{"formula": "KNbWO6", "sg": "No. 143", "xc": "r²SCAN", "minimum principal converse piezoelectric coefficient d with the field along the polar axis [pC/N]": 0.2, "maximum thickness-shear mode (TSM) coupling k² [%]": 0.1, "maximum e31,f [C/m²]": 0.06, "maximum energy harvesting figure of merit e31,f²/ε [GPa]": 0.0}